First-principles data

Ga-Zn-O in the amorphous phase (Ga:Zn at. ratio 2:1), O atom (bonded to 2 Ga and 2 Zn at 1.90 to 2.14 Å), non-defective cell, melt-quench realization 6 by r2SCAN with semicore states (remark: such values missed their lab check; a learned potential made the glass) => electric quadrupole coupling constant C_Q of the O-17 nucleus -2.41 MHz
HfSiO4 (I41/amd), F on O's site next to Y on Hf's site, charge +1, spin 1/2, about Cs symmetry, nucleus: O with 1 Si at 1.60 Å and 2 Hf at 2.14 to 2.30 Å, 2.66 Å from the atom with the most spin, mean of 2 alike by DFT-HSE06 => smallest-magnitude principal value of the ¹⁷O hyperfine tensor 6.96 MHz, ¹⁷O HFC principal value A$_{ii}$ (second largest in magnitude) 7.19 MHz, ¹⁷O HFC principal value A$_{ii}$ (greatest in magnitude) -24.4 MHz, A$_{iso}$^core(¹⁷O) 8.66 MHz
monoclinic HfO2 (P21/c), Ca on Hf's site next to F on O's site, charge -1, on the O site with 3 Hf at 2.04 to 2.14 Å, atom: Ca with 6 O at 2.19 to 2.38 Å and 1 F at 2.24 Å, part of the defect by HSE06 ΔSCF on r2SCAN geometries (remark: such values missed their lab check, which had only other elements) => Ca 2p BE shift referenced to the calcium-on-hafnium defect with charge -2 0.53 eV
α-cristobalite SiO2(101) with 4.9 single silanols per nm², band of the Hf-N stretch of N bonded to two C and Hf (mixed with the skeletal bend at N bonded to two C and Hf; the lower in wavenumber of 2 such; one mode per cell) at the reacting site before the step O-Hf(C5H5)(NMe2)2* → O-HfH(C5H5)(NMe2)* + MeN=CH2 (earlier: HfCp(NMe2)3 binds at O-H and loses NMe2 as HNMe2), 1.6 nm² cell by r2SCAN+rVV10 (remark: not checked against measurements) => IR intensity per cell with the field normal to the surface 0.3 km/mol